{"compound": "film of Cr2AlC(0001) on CaAgP(10-10)", "method": "r2SCAN+rVV10", "remark": "this method failed a lab check: work of separation", "W_sep [J m⁻²]": 3.22}
{"compound": "Fd-3m Ti2C(100) on Fm-3m TiN(100)", "method": "r2SCAN+rVV10", "W_sep [J m⁻²]": 4.33, "closest atomic contact across the interface [Å]": 2.04, "contact potential difference Φ(Ti2C) − Φ(TiN) [eV]": 1.15}
{"compound": "LiZn(110) contact on Y2O3(110)", "method": "r2SCAN+rVV10 with HSE06 band edges", "remark": "this method failed a lab check: a barrier's change between two metals on one substrate", "Schottky barrier height for electrons [eV]": 1.60, "Schottky barrier height for holes [eV]": 4.08}
{"compound": "film of NbTe4(100) on CrO2(110)", "method": "r2SCAN+rVV10", "W_sep [J m⁻²]": 0.843, "closest atomic contact across the interface [Å]": 1.99, "contact potential difference Φ(NbTe4) − Φ(CrO2) [eV]": -1.23}